CuGe₄La₂Pd₃ in P4̄m2 | r2SCAN | quadrupole coupling size (Cu) 1.62 MHz | highest NQR line (Cu) 0.809 MHz
BaPd₄Si₄ in I4/m | r2SCAN | quadrupole coupling size (Pd) 119 MHz | highest NQR line (Pd) 35.5 MHz | field gradient Vzz (Si) -1.86 ×10²¹ V/m² | field gradient's asymmetry (Si) 0.96
Ag₂CaF₈Tl in P2/m | r2SCAN | quadrupole coupling size (Ca) 1.13 MHz | highest NQR line (Ca) 0.234 MHz
CsI₆U in R3̄ | r2SCAN+U | quadrupole coupling size (I) 327 MHz | highest NQR line (I) 97.1 MHz
Mn₄MoSc in F4̄3m | r2SCAN | quadrupole coupling size (Mo) 0.671 MHz | highest NQR line (Mo) 0.201 MHz | field gradient Vzz (Mn) 1.65 ×10²¹ V/m² | field gradient's asymmetry (Mn) 0.83 | quadrupole coupling size (Mn) 13.2 MHz | highest NQR line (Mn) 3.58 MHz
GdHgRbS₃ in Cmcm | r2SCAN+rVV10 | quadrupole coupling size (Gd) 232 MHz | highest NQR line (Gd) 119 MHz
CaGeNi in C2/m | r2SCAN | quadrupole coupling size (Ni) 12.4 MHz | highest NQR line (Ni) 6.56 MHz | field gradient Vzz (Ge) -12.9 ×10²¹ V/m² | field gradient's asymmetry (Ge) 0.85 | quadrupole coupling size (Ge) 61.3 MHz | highest NQR line (Ge) 9.59 MHz
HfK₂MgS₄ in P2/m | r2SCAN | quadrupole coupling size (Hf) 1164 MHz | highest NQR line (Hf) 248 MHz
CsK2VBr8 in P2/m | r2SCAN+rVV10 | quadrupole coupling size (K) 1.48 MHz | highest NQR line (K) 0.745 MHz | field gradient Vzz (V) 7.69 ×10²¹ V/m² | field gradient's asymmetry (V) 0.25 | quadrupole coupling size (V) 9.67 MHz | highest NQR line (V) 2.06 MHz
Ga₃MoTi₅ in P6₃/mcm | r2SCAN | quadrupole coupling size (Ga) 8.93 MHz | highest NQR line (Ga) 4.90 MHz
AsHf₂Te₂ in R3̄m | r2SCAN+rVV10 | quadrupole coupling size (As) 15.2 MHz | highest NQR line (As) 7.58 MHz | field gradient Vzz (Te) -2.48 ×10²¹ V/m² | field gradient's asymmetry (Te) 0.00
CrTe₄TiV in Cm | r2SCAN | quadrupole coupling size (Ti) 16.7 MHz | highest NQR line (Ti) 3.45 MHz | field gradient Vzz (V) -0.89 ×10²¹ V/m² | field gradient's asymmetry (V) 0.53 | quadrupole coupling size (V) 1.12 MHz | highest NQR line (V) 0.233 MHz